Task: estimate the r2SCAN shifted to the HSE06 gap result for K2La(NO3)5·2H2O (Fdd2).
Answer: lowest photon energy with direct absorption coefficient α_dir ≥ 1 μm⁻¹ 5.65 eV, calculated absorption onset relative to the band gap 0.03 eV, lowest photon energy with direct absorption coefficient α_dir ≥ 10 μm⁻¹ 6.54 eV, linear absorption coefficient (direct transitions, 589 nm) 0.00 per μm and maximum theoretical PV efficiency for a 0.5-micrometer-thick absorber (direct absorption only) 0.0 %

Q: What does r2SCAN give for CaAuAl (P21/m)?
A: The heat of formation is -0.7 eV atom⁻¹.

Task: estimate the r2SCAN result for LaAgZn3 (P6_3/mmc).
Answer: imaginary dielectric function ε_2 (interband only) at 0.5 eV 81, imaginary dielectric function ε_2 (interband only) at 0.75 eV 63, imaginary dielectric function ε_2 (interband only) at 1 eV 41, imaginary dielectric function ε_2 (interband only) at 1.25 eV 37, imaginary dielectric function ε_2 (interband only) at 1.5 eV 25 and imaginary dielectric function ε_2 (interband only) at 2 eV 17

Task: estimate the r2SCAN+U result for NiMn(PO4)2 (R3).
Answer: effective density of states for holes at T = 300 K 1.1e+21 per cm³, splitting between the top valence band and the next same-spin band 0.00 eV and magnitude of the VBM offset between spin channels 0.05 eV

Q: What does r2SCAN give for Nb4FeGe (P4/mcc)?
A: The average QTAIM atomic volume of Nb is 16.6 Å^3, the average QTAIM atomic volume of Fe is 14.9 Å^3 and the average QTAIM atomic volume of Ge is 18.0 Å^3.

Q: What does r2SCAN+U give for Fe3Al5O12 (C2/m)?
A: The elastic constant C44 is 63.0 GPa, the elastic constant C55 is 59.0 GPa, the elastic constant C66 is 99.7 GPa, the elastic constant C15 is 22.0 GPa, the elastic constant C25 is -24.4 GPa and the elastic constant C35 is -8.3 GPa.

Task: estimate the r2SCAN result for Pb5Ge3O11 (P3).
Answer: nearest-neighbour Ge–O distance 1.73 Å and nearest-neighbour Pb–O distance 2.20 Å

Q: What does r2SCAN give for SnMo6Se8 (R-3)?
A: The EFG tensor eigenvalue V_zz for Sn is -8.10 ×10²¹ V/m², the EFG asymmetry parameter η at the Sn site is 0.00, the EFG tensor eigenvalue V_zz for Mo is -2.66 ×10²¹ V/m², the EFG asymmetry parameter η at the Mo site is 0.86, the magnitude of the Mo quadrupole coupling constant is 1.42 MHz and the highest-frequency Mo NQR line is 0.383 MHz.

Q: What does HSE06 give for Sr7Sn(BO3)6 (R-3)?
A: The calculated direct band gap is 5.76 eV, the calculated energy gap including spin-orbit interaction is 5.70 eV and the calculated E_g^dir (with SOC) is 5.76 eV.

Q: What does r2SCAN give for Y6Mg23As (Fm-3m)?
A: The atomic volume is 24 Å³ per atom.

Q: What does r2SCAN give for AgScW2O8 (C2/c)?
A: The E_hull is 0.0 meV/atom, the cohesive energy per atom is 6.21 eV atom⁻¹, the calculated density is 7.29 g/cc and the ΔE_f with SOC is -2.401 eV atom⁻¹.

Task: estimate the r2SCAN+U result for Co3Ti3Te2O16 (Cm).
Answer: m_e* (DOS) 5.1 m_0, effective conduction band density of states (300 K) 2.9e+20 per cm³, ΔE to next CB (same spin) 1.36 eV, opposite-spin CB edge relative to the overall CB minimum 0.00 eV, effective mass of a hole (m*_h) 4.4 m_0 and density of states effective mass of holes 4.7 m_0